compound & symmetry & theory & calculated band gap [eV] \\
\hline
Na$_{2}$O$_{4}$Te & Pbam & hybrid DFT (HSE06) & 3.57 \\
MgNaSb & P4/nmm & G0W0 with spin-orbit coupling & 1.89 \\